Computed values

formula	system	functional	remark	result
a-SiO2 with an OH site density of 4.1 sites/nm²	reaction O-H* + MoCl5 → O-MoCl4* + HCl at a full inhibitor layer of butylphosphonic acid (bound by BuPO3H2 + OH* → PC4H10O3* + H2O; 3.4 per nm²), less one molecule per cell,, 1.45 nm² of surface per supercell	optB88-vdW//r2SCAN+rVV10	not checked against measurements; from a constrained structure, not a true saddle; one patch of a glass that a learned potential made; the slab has a lower form	transition-state level, with the zero of energy at the separated reactants 0.08 eV; activation energy from the adsorbed state 1.94 eV; transition-state energy difference between the inhibited and uninhibited surfaces (inhibited − uninhibited, each at its best site) 0.70 eV
a-Al2O3 with an OH site density of 7.2 sites/nm²	reaction O-H* + Ru(C6H6)(chd) → O-Ru(chd)(C6H6·H)* (Ru(C6H6)(chd) = (benzene)(1,3-cyclohexadiene)ruthenium), 1.11 nm² of surface per supercell	ωB97M-V//r2SCAN+rVV10	r2SCAN+rVV10 missed its lab check on barriers; a lower path may exist; one patch of a glass that a learned potential made; the slab has a lower form	transition-state level, with the zero of energy at the separated reactants 1.37 eV
non-crystalline Si3N4 with 4.3 surface NH2 and 4.3 surface NH per square nanometer	reaction N-H* + Hf(NEtMe)4 → N-Hf(NEtMe)3* + HNEtMe (Hf(NEtMe)4 = tetrakis(ethylmethylamido)hafnium) at a full inhibitor layer of acetic acid (bound by AcOH + NH2* → C2H3O2* + NH3; 4.3 per nm²), less one molecule per cell,, 1.16 nm² of surface per supercell	HSE06-D3(BJ)//r2SCAN+rVV10	not checked against measurements; its edge-sharing tetrahedra may be unusually reactive; one patch of a glass that a learned potential made; the slab has a lower form	transition-state level, with the zero of energy at the separated reactants 0.23 eV; transition-state energy difference between the inhibited and uninhibited surfaces (inhibited − uninhibited, each at its best site) 1.13 eV; adsorbed-product state energy with respect to the isolated reactants 0.10 eV; ΔE, separated reactants → separated products 0.06 eV
bare W(110)	reaction Hf(NMe2)4 → C8H23HfN4* + H* (by C-H scission; Hf(NMe2)4 = tetrakis(dimethylamido)hafnium) at a full inhibitor layer of butylamine (bound by BuNH2 → C4H10N* + ½ H2; 6.1 per nm²), less one molecule per cell,, 1.48 nm² cell	rev-vdW-DF2//r2SCAN+rVV10	not checked against measurements; from a constrained structure, not a true saddle	transition-state level, with the zero of energy at the separated reactants 4.81 eV; activation energy from the adsorbed state 5.33 eV; transition-state energy difference between the inhibited and uninhibited surfaces (inhibited − uninhibited, each at its best site) 7.85 eV
bare (0001) face of ruthenium	reaction Hf(NEtMe)4 → C12H31HfN4* + H* (by C-H scission; Hf(NEtMe)4 = tetrakis(ethylmethylamido)hafnium) at a full inhibitor layer of aniline (bound by aniline → C6H6N* + ½ H2; 1.9 per nm²), 1.57 nm² of surface per supercell	optB88-vdW//r2SCAN+rVV10	not checked against measurements	transition-state level, with the zero of energy at the separated reactants -0.34 eV; activation energy from the adsorbed state 1.02 eV; transition-state energy difference between the inhibited and uninhibited surfaces (inhibited − uninhibited, each at its best site) 2.28 eV; adsorbed-product state energy with respect to the isolated reactants -0.83 eV